DFT results

[DFT-LDA] InBSb2 (P3m1, no. 156): DOS near E_F (about ±0.2 eV) = 0.228 states/eV per atom, mean carrier speed at the Fermi energy = 4.809 10⁵ m/s
[r2SCAN meta-GGA] CuBaP (P6_3/mmc, no. 194), uniaxially strained by -0.5% along [0001]: DOS near E_F (about ±0.2 eV) = 0.154 states/eV per atom
[DFT-LDA] TiSi (Cmmm), started as Amm2: DOS near E_F (about ±0.2 eV) = 0.548 states/eV per atom, total energy with respect to the Pnma structure = 228.7 meV atom⁻¹
[r2SCAN meta-GGA] CrP (P63/mmc): DOS near E_F (about ±0.2 eV) = 0.526 states/eV per atom, mean carrier speed at the Fermi energy = 3.909 10⁵ m/s
[DFT (PBE)] MoTa2Si6 (C222, no. 21): DOS near E_F (about ±0.2 eV) = 0.308 states/eV per atom
[revPBE] CrZrN2 (P-6m2, no. 187) (remark: not the ground state): DOS near E_F (about ±0.2 eV) = 0.438 states/eV per atom, mean carrier speed at the Fermi energy = 4.110 10⁵ m/s, electron spin polarization in an energy window around E_F = 20.11 %, largest single-site spin moment (m_max) = 2.485 μ_B
[DFT (PBEsol)] Al2TaTi (Pmmm, no. 47), at 3 gigapascals: DOS near E_F (about ±0.2 eV) = 0.641 states/eV per atom
[DFT (PBEsol)] Y2Ca2CAs2 (P-6m2, no. 187) (remark: doubtful): DOS near E_F (about ±0.2 eV) = 0.109 states/eV per atom